Computed values

We ran PBEsol on InBi [P4/nmm] and found that its density of states within about 0.2 eV of the Fermi energy is 0.293 states/eV per atom and its mean magnitude of the group velocity on the Fermi surface is 6.451 10⁵ m/s. When MoSi2-type TaNi$_{2}$ is calculated with PBEsol, the density of states within about 0.2 eV of the Fermi energy is 0.453 states/eV per atom and the mean magnitude of the group velocity on the Fermi surface is 4.051 10⁵ m/s.